{"compound": "gaseous MgCl(NHMe)", "system": "name: chloro(methylamido)magnesium", "method": "binary-encounter-Bethe (BEB) theory on G0W0 levels//ωB97X-D3(BJ)", "remark": "not checked against measurements", "total electron ionization cross section at 70 eV [Å²]": 12.2, "total electron ionization cross section at 100 eV [Å²]": 11.6, "total electron ionization cross section at 200 eV [Å²]": 8.88, "total electron ionization cross section at 500 eV [Å²]": 5.07, "total electron ionization cross section at 1000 eV [Å²]": 3.04}